Compound & Space group & Case & Functional & Remark & Result \\
\hline
wurtzite GaN & P63mc & B on Ga's site next to interstitial Ga, charge 0, spin 1/2, about Cs symmetry, nucleus: N with 4 Ga at 1.91 to 1.98 Å, 2.66 Å from the atom with the most spin, mean of 2 alike & r2SCAN on HSE06 geometries & - & ¹⁴N nuclear quadrupole coupling constant -0.97 MHz; Voronoi spin population of the atom 0.011 electrons \\
wurtzite AlN & #186 & Mg$_{Al}$-Hf$_{Al}$, charge -1, spin 1/2, about Cs symmetry, nucleus: N with 4 Al at 1.87 to 1.90 Å, 3.55 Å from the atom with the most spin & PBEsol on HSE06 geometries & the sign means little, as η is near 1 & ¹⁴N nuclear quadrupole coupling constant 0.05 MHz \\